In<sub>3</sub>AlAs<sub>4</sub> in #160, -0.8% biaxial strain parallel to (0001) by PET-MAD-S 1.6 (machine-learned potential) → E<sub>strained</sub> − E<sub>unstrained</sub> 1.259 meV/atom, ⟨σ<sub>∥</sub>⟩ (tension positive) -0.975 GPa
Bi<sub>3</sub>Te<sub>2</sub>Se in #156, (0001) plane strained biaxially by -2.4%, remaining dimensions unchanged by PBE+D3(BJ) → E<sub>strained</sub> − E<sub>unstrained</sub> 12.64 meV/atom, ⟨σ<sub>∥</sub>⟩ (tension positive) -2.766 GPa
ScAl3O6 in R3, -1.5% biaxial strain in the (0001) plane, other dimensions held by rigid-ion Morse (force field) → E<sub>strained</sub> − E<sub>unstrained</sub> 8.441 meV/atom, ⟨σ<sub>∥</sub>⟩ (tension positive) -10.10 GPa
Pd2Cu3 in P4/mmm, +3.38% shear strain between [110] and [001] by LDA → E<sub>strained</sub> − E<sub>unstrained</sub> 5.130 meV/atom, shear stress 3.897 GPa
MgCdZn2O4 in Cm, +1% biaxial strain in the (001) plane by MACE-MPA-0 (machine-learned potential) → E<sub>strained</sub> − E<sub>unstrained</sub> 1.078 meV/atom, ⟨σ<sub>∥</sub>⟩ (tension positive) 1.280 GPa
chalcopyrite AgGaSe<sub>2</sub>, +4.5% biaxial strain parallel to (001) by PBEsol → E<sub>strained</sub> − E<sub>unstrained</sub> 15.24 meV/atom, ⟨σ<sub>∥</sub>⟩ (tension positive) 2.172 GPa
SnSi<sub>2</sub>Ge<sub>3</sub> in #44, +1% [001] uniaxial strain by GFN1-xTB (tight binding) → E<sub>strained</sub> − E<sub>unstrained</sub> 0.502 meV/atom, uniaxial stress (tension positive) 0.671 GPa
InAlPSb in #115, -2% [100] uniaxial strain by PBEsol → E<sub>strained</sub> − E<sub>unstrained</sub> 2.906 meV/atom, uniaxial stress (tension positive) -1.670 GPa
tetragonal Ru2Si3 in P-4c2, -1.5% uniaxial strain along [001] by PBEsol → E<sub>strained</sub> − E<sub>unstrained</sub> 2.727 meV/atom, uniaxial stress (tension positive) -4.176 GPa
SiGe<sub>5</sub>N<sub>8</sub> in #6, +0.8% biaxial strain parallel to (001) by r2SCAN → E<sub>strained</sub> − E<sub>unstrained</sub> 1.741 meV/atom, ⟨σ<sub>∥</sub>⟩ (tension positive) 3.036 GPa
Zr<sub>3</sub>Al<sub>3</sub>C<sub>5</sub> in #194, +2% [0001] uniaxial strain by SevenNet-l3i5 (machine-learned potential) → E<sub>strained</sub> − E<sub>unstrained</sub> 4.003 meV/atom, uniaxial stress (tension positive) 5.155 GPa
ZrSi<sub>2</sub>N<sub>4</sub> in #160, +2.4% biaxial strain parallel to (0001) by GFN1-xTB (tight binding) (remark: doubtful: it relaxed to a cell whose proportions differ from the given one's by over 8%) → E<sub>strained</sub> − E<sub>unstrained</sub> 10.33 meV/atom, ⟨σ<sub>∥</sub>⟩ (tension positive) 6.609 GPa
InGaAs<sub>2</sub> in #156, -1.6% biaxial strain parallel to (0001) by PBEsol → E<sub>strained</sub> − E<sub>unstrained</sub> 5.467 meV/atom, ⟨σ<sub>∥</sub>⟩ (tension positive) -2.209 GPa
kalsilite (KAlSiO<sub>4</sub>) in #173, -1% biaxial strain parallel to (0001) by PET-OMat-S (machine-learned potential) → E<sub>strained</sub> − E<sub>unstrained</sub> 1.140 meV/atom, ⟨σ<sub>∥</sub>⟩ (tension positive) -1.242 GPa
Pb<sub>2</sub>Sn<sub>2</sub>S<sub>3</sub>Se in #6, under +4.5% shear between [010] and [100] by PBE → E<sub>strained</sub> − E<sub>unstrained</sub> 3.565 meV/atom, shear stress 0.958 GPa
In<sub>2</sub>Te<sub>3</sub> in #44, +1% [001] uniaxial strain by PBE+D3(BJ) → E<sub>strained</sub> − E<sub>unstrained</sub> 0.256 meV/atom, uniaxial stress (tension positive) 0.232 GPa